Compound & Case & Method & Remark & Voronoi spin population of the atom [electrons] & s-orbital spin population in the atom's PAW sphere [electrons] & p-projected spin magnetization within the atom's PAW sphere [electrons] & d-orbital spin population in the atom's PAW sphere [electrons] \\
\hline
ferroelectric orthorhombic HfO2 & H at an interstitial site next to a C atom occupying an O lattice site, charge 0, spin 1/2, on the O site with 3 Hf at a mean 2.10 Å, about C1 symmetry, nucleus: Hf with 6 O at 2.05 to 2.27 Å and 1 C at 2.27 Å, 2.27 Å from the atom with the most spin & HSE06 & this charge is never the stable one; the electron may be partly the host's own & 0.037 & 0.002 & 0.004 & 0.026 \\